First-principles data

Within DFT-HSE06, Ni substituting for Cu in monoclinic Cu10 S13 Te4 (space group Cm, monoclinic) (site 2a at 0 0 0) is found to have a charge-state transition level (0/+) referenced to the VBM of 0.15 eV and a charge-state transition level (0/+) under the CBM of 1.10 eV.
Within DFT-r2SCAN, VFeCoZn (space group F-43m) is found to have a Néel temperature of 508 K, a MFA critical temperature Tc of 703 K, a Curie–Weiss θ of 19 K, a magnon bandwidth W of 672 meV and a highest magnon speed of 76 km/s.
orthorhombic Au4 In5 Sr2 (space group Immm, orthorhombic) was studied in DFT-r2SCAN, where its electric field gradient Vzz at Au equals -13.1 ×10²¹ V/m² and its EFG asymmetry parameter η at the Au site equals 0.15.
Cr substituting for Sc in orthorhombic Ba1 Cu1 Sc1 Se1 Te2 (space group Cmcm, orthorhombic) was studied in DFT-HSE06, where its charge-state transition level (-/0) referenced to the VBM equals 0.45 eV and its charge-state transition level (-/0) under the CBM equals 0.56 eV.